Simulation summary

- FrLuMnSe3 (space group Cmcm): r2SCAN+rVV10 splitting between the top valence band and the next same-spin band 0.00 eV
- Ca2AlO4 (space group I4/mmm): DFT-r2SCAN cell volume per atom 11 Å³ per atom
- L12 Pd3Au: DFT-r2SCAN K0 174 GPa
- Fr3RbHg2F9 (space group P-3m1): DFT-r2SCAN E_f -2.3 eV atom⁻¹
- Ba4AgTi3O12 (space group Im-3m): DFT-r2SCAN Bader partial charge averaged over Ag sites 1.35 e, Bader partial charge averaged over Ba sites 1.59 e, Bader partial charge averaged over Ti sites 2.30 e, Bader partial charge averaged over O sites -1.22 e
- La3Au2Sn2 (space group C2/m): DFT-r2SCAN N(EF) 0.79 per eV per atom
- MgHf3Ni8 (space group R3m): DFT-r2SCAN color coordinate L* 83, CIE a* 1, yellowness (b*) 5, CIELAB chroma C* 5
- FeU2S5 (space group C2/c): DFT-r2SCAN effective mass of electrons 17.00 m_e
- C13H9ClCu2N4 (space group P-1): r2SCAN + SOC SOC-corrected r2SCAN band gap 1.55 eV
- Cs2PdBr3Cl (space group Amm2): r2SCAN+rVV10 energy spacing of the two uppermost valence bands 0.03 eV
- Ca3Ga2Si4 (space group C2/m): DFT-r2SCAN unscreened intraband plasma energy 4.32 eV, lowest principal unscreened plasma frequency 2.75 eV, lowest plasmon excitation energy 13.99 eV, percentage of solar radiation absorbed by an opaque slab 49 %, daylight transmittance of a 10 nm film 52 %, width of the hyperbolic frequency range 0.00 eV
- CsNiPu2S4 (space group Cmcm): DFT-r2SCAN Bader partial charge averaged over Cs sites 0.79 e, Bader partial charge averaged over Ni sites 0.49 e, Bader partial charge averaged over Pu sites 1.77 e, Bader partial charge averaged over S sites -1.20 e
- KNa2HfCl8 (space group P2/m): r2SCAN+rVV10 cohesive energy with SOC 3.63 eV atom⁻¹
- Tl9ScTe6 (space group I4/m): r2SCAN+rVV10 E_f -0.5 eV atom⁻¹
- Co3(C4O4)2(OH)2 (space group C2/m): DFT-HSE06 calculated Eg 3.3 eV
- CaRh2Al2 (space group P4/mbm): DFT-r2SCAN N(EF) 0.27 per eV per atom